First-principles data

r2SCAN+rVV10 predicts that In,Ta-codoped polar orthorhombic Hf0.5Zr0.5O2 (Pca2₁) with 6.25% In and 6.25% Ta on the cation sites (zero pressure, one Hf14Zr14In2Ta2O64 SQS) (remark: not checked against measurements) has an ε_∞ (mean) of 4.93.

r2SCAN+rVV10 gives vacancy-compensated Zn-doped Pca2₁ Hf0.5Zr0.5O2, Zn on 9.38% of cation sites and vacancies on 4.69% of O sites (zero pressure, one Zr15Hf14Zn3O61 SQS) (remark: not checked against measurements) an ε_∞ (mean) of 4.79.